LaScO2S (space group P4mm) by r2SCAN meta-GGA (remark: signs depend on the cell's orientation) → SHG coefficient d33 18.8 pm/V, SHG coefficient d31 -7.78 pm/V
Sr3Pt2O6 (space group C2/c) by r2SCAN meta-GGA → mass-specific isochoric heat capacity at 298 K 0.299 kJ/(kg K)
YSi3 (space group I4/mmm), for T = 600 K by r2SCAN meta-GGA (remark: metallic, and in good metals electrons carry most of the heat; by r2SCAN, their part is 19 W/(m K) at 300 K; the lattice part leaves out scattering by electrons, so may be too high) → lattice contribution to the thermal conductivity parallel to a 1.7 W m-1 K-1, lattice thermal conductivity along the b axis 1.7 W m-1 K-1, κph ∥ c 1.8 W m-1 K-1
layered LiRhO2, electrons in the conduction band by r2SCAN with spin–orbit coupling → absolute Seebeck coefficient S(T = 600 K) at doping level N = 1e+18 cm⁻³ -766 uV/K, absolute Seebeck coefficient S(T = 600 K) at doping level N = 1e+19 cm⁻³ -568 uV/K, absolute Seebeck coefficient S(T = 600 K) at doping level N = 1e+20 cm⁻³ -371 uV/K, absolute Seebeck coefficient S(T = 600 K) at doping level N = 1e+21 cm⁻³ -184 uV/K